Simulation summary

At the DFT-HSE06 level, an O vacancy with added H near the interface of Al2O3 on As-terminated In0.5Ga0.5As(001) (1.0 Å into the amorphous Al2O3 from interface 1, the upper As-terminated (001) face of In0.5Ga0.5As against Al2O3) (remark: one site in one model; the glass itself may hold the carrier; this method missed its lab check) shows a (+1/-1) charge transition level above the VBM of In0.5Ga0.5As of 0.47 eV.